First-principles data

Compound	Symmetry	System	Method	Remark	Result
2H-LiNbS₂	-	(0001) slab, against: TiO2	HSE06, with the vacuum from r2SCAN+rVV10	-	HSE06 ionization potential 1.78 eV; HSE06 electron affinity 0.63 eV
NiSeO3	Pnma	(001) surface	HSE06, as a correction to r2SCAN+U+rVV10	-	HSE06 ionization potential 7.09 eV; hybrid-functional (HSE06) electron affinity at the most stable facet 2.64 eV
Cd₂ClP	I4̄2d, #122	(101) slab	HSE06, as a correction to r2SCAN+rVV10	from the mean of two faces 0.4 eV apart	HSE06 ionization potential 6.12 eV; hybrid-functional (HSE06) electron affinity at the most stable facet 4.15 eV
GaGeAsO6	P42nm	(100) surface	HSE06, as a correction to r2SCAN	-	HSE06 ionization potential 9.51 eV; HSE06 electron affinity 6.31 eV
Ga₂MoO₆	Pbcn, #60	(010) slab	HSE06, as a correction to r2SCAN	-	HSE06 ionization potential 7.23 eV; HSE06 electron affinity 4.12 eV
CdLi₂Se₄Si	Pmn2₁, #31	(010) slab, against: water	HSE06, as a correction to r2SCAN+rVV10	-	HSE06 ionization potential 6.31 eV; HSE06 electron affinity 3.13 eV
BBiHf₇O₃₂Si₇	Pmm2, #25	(010) slab	HSE06, as a correction to r2SCAN+rVV10	-	HSE06 ionization potential 8.81 eV; hybrid-functional (HSE06) electron affinity at the most stable facet 6.39 eV
wurtzite AlP	-	(101̄0) slab, against: water	HSE06, as a correction to r2SCAN+rVV10	-	HSE06 ionization potential 6.13 eV; HSE06 electron affinity 3.47 eV